{"compound": "initially bare cubic TaN(100), then modified (added O: 10.4 per nm²)", "system": "recoil ejection of O from the surface, outermost O atom with 2 O-Ta bonds to the surface, recoil along the outward surface normal, 0.77 nm² cell, 0 K", "method": "r²SCAN molecular dynamics", "remark": "not checked against measurements; from the kinematics of one elastic head-on hit from behind, so not a sputtering threshold", "incident He ion energy Ei at which T_max reaches the recoil threshold [eV]": 14.6, "incident Ne ion energy Ei at which T_max reaches the recoil threshold [eV]": 9.49, "incident Ar ion energy Ei at which T_max reaches the recoil threshold [eV]": 11.5, "incident Kr ion energy Ei at which T_max reaches the recoil threshold [eV]": 17.4, "incident Xe ion energy Ei at which T_max reaches the recoil threshold [eV]": 24.2, "threshold incident electron energy Eth for knock-on ejection [keV]": 64.2}
{"compound": "modified H:Si(111), 1 ML H on top Si sites plus 6.9 H per nm²", "system": "recoil ejection of H from the surface, primary knock-on atom H in the topmost position, 1 H–Si bond to the slab, directed along the normal toward vacuum, 1.15 nm² cell, 0 K", "method": "r²SCAN molecular dynamics", "remark": "this method missed its lab check on differences between elements' cohesive energies; from the kinematics of one elastic head-on hit from behind, so not a sputtering threshold", "incident He ion energy Ei at which T_max reaches the recoil threshold [eV]": 6.43, "incident Ne ion energy Ei at which T_max reaches the recoil threshold [eV]": 22.8, "incident Ar ion energy Ei at which T_max reaches the recoil threshold [eV]": 43.0, "incident Kr ion energy Ei at which T_max reaches the recoil threshold [eV]": 88.0, "incident Xe ion energy Ei at which T_max reaches the recoil threshold [eV]": 137, "threshold incident electron energy Eth for knock-on ejection [keV]": 1.90}
{"compound": "(110)-oriented copper with 8.4 × 10¹⁴ bromine atoms/cm² added to its bare surface", "system": "recoil ejection of Br from the surface, Br atom 0.16 Å below the topmost atom, with 5 Br-Cu bonds to the surface, recoil along the outward surface normal, 0.72 nm² cell, 0 K", "method": "r²SCAN molecular dynamics", "remark": "this method missed its lab check on differences between elements' cohesive energies; the fragment may still share charge with the slab where its flight was stopped; may be off, as the trajectory didn't conserve energy well; from the kinematics of one elastic head-on hit from behind, so not a sputtering threshold", "incident He ion energy Ei at which T_max reaches the recoil threshold [eV]": 17.3, "incident Ne ion energy Ei at which T_max reaches the recoil threshold [eV]": 4.88, "incident Ar ion energy Ei at which T_max reaches the recoil threshold [eV]": 3.53, "incident Kr ion energy Ei at which T_max reaches the recoil threshold [eV]": 3.14, "incident Xe ion energy Ei at which T_max reaches the recoil threshold [eV]": 3.34, "threshold incident electron energy Eth for knock-on ejection [keV]": 104}
{"compound": "OH-bearing amorphous HfO2 with 6.7 OH per nm²", "system": "recoil ejection of O from the surface, O atom 3.17 Å below the topmost atom, with 3 O-Hf bonds to the surface, recoil along the outward surface normal, 1.19 nm² cell, 0 K", "method": "r²SCAN molecular dynamics", "remark": "not checked against measurements; a weaker kick sends it skimming sideways, and might free it in the end; a learned potential made the glass; from the kinematics of one elastic head-on hit from behind, so not a sputtering threshold", "incident He ion energy Ei at which T_max reaches the recoil threshold [eV]": 18.7, "incident Ne ion energy Ei at which T_max reaches the recoil threshold [eV]": 12.2, "incident Ar ion energy Ei at which T_max reaches the recoil threshold [eV]": 14.7, "incident Kr ion energy Ei at which T_max reaches the recoil threshold [eV]": 22.3, "incident Xe ion energy Ei at which T_max reaches the recoil threshold [eV]": 31.0, "threshold incident electron energy Eth for knock-on ejection [keV]": 81.0}
{"compound": "rearranged form of bare β-Si3N4(0001)", "system": "recoil ejection of Si from the surface, kick along the outward normal to the Si atom, which has 4 Si-N bonds to the surface and lies 0.61 Å below the highest atom, 1.50 nm² cell at 0 K", "method": "r²SCAN molecular dynamics", "remark": "not checked against measurements; a weaker kick sends it skimming sideways, and might free it in the end; from the kinematics of one elastic head-on hit from behind, so not a sputtering threshold", "incident He ion energy Ei at which T_max reaches the recoil threshold [eV]": 44.1, "incident Ne ion energy Ei at which T_max reaches the recoil threshold [eV]": 19.8, "incident Ar ion energy Ei at which T_max reaches the recoil threshold [eV]": 19.9, "incident Kr ion energy Ei at which T_max reaches the recoil threshold [eV]": 25.6, "incident Xe ion energy Ei at which T_max reaches the recoil threshold [eV]": 33.2, "threshold incident electron energy Eth for knock-on ejection [keV]": 205}
{"compound": "Si0.5Ge0.5(100)-(2×1), with one H on each dimer atom, then modified (added HCl: 4.9 per nm²)", "system": "recoil ejection of H from the surface, kick along the outward normal to the H atom, which has 1 H-Ge bond to the surface and lies 1.98 Å below the highest atom, 1.22 nm² cell at 0 K", "method": "r²SCAN molecular dynamics", "remark": "not checked against measurements; from the kinematics of one elastic head-on hit from behind, so not a sputtering threshold", "incident He ion energy Ei at which T_max reaches the recoil threshold [eV]": 5.22, "incident Ne ion energy Ei at which T_max reaches the recoil threshold [eV]": 18.5, "incident Ar ion energy Ei at which T_max reaches the recoil threshold [eV]": 34.9, "incident Kr ion energy Ei at which T_max reaches the recoil threshold [eV]": 71.4, "incident Xe ion energy Ei at which T_max reaches the recoil threshold [eV]": 111, "threshold incident electron energy Eth for knock-on ejection [keV]": 1.54}
{"compound": "initially unterminated α-Al2O3(0001) carrying O-to-2 F replacements at 2.9 per nm²", "system": "recoil ejection of F from the surface, F atom 0.32 Å below the topmost atom, with 2 F-Al bonds to the surface, recoil along the outward surface normal, 1.37 nm² cell, 0 K", "method": "r²SCAN molecular dynamics", "remark": "not checked against measurements; the fragment may still share charge with the slab where its flight was stopped; from the kinematics of one elastic head-on hit from behind, so not a sputtering threshold", "incident He ion energy Ei at which T_max reaches the recoil threshold [eV]": 17.0, "incident Ne ion energy Ei at which T_max reaches the recoil threshold [eV]": 9.79, "incident Ar ion energy Ei at which T_max reaches the recoil threshold [eV]": 11.2, "incident Kr ion energy Ei at which T_max reaches the recoil threshold [eV]": 16.2, "incident Xe ion energy Ei at which T_max reaches the recoil threshold [eV]": 22.1, "threshold incident electron energy Eth for knock-on ejection [keV]": 78.6}